DFT results

Within DFT-r2SCAN, the Si-terminated fluorite CoSi2(111) / 3.3 Cl atoms per nm² / Si-terminated fluorite CoSi2(111) junction (listed from the bottom up, close-packed rows parallel, the two leads aligned) (remark: an idealized interface; a lower structure may exist) is found to have a mean net Bader charge on interlayer Cl of -0.59 e, a shortest chlorine-silicon distance of 2.46 Å and a shortest chlorine-cobalt distance of 2.27 Å.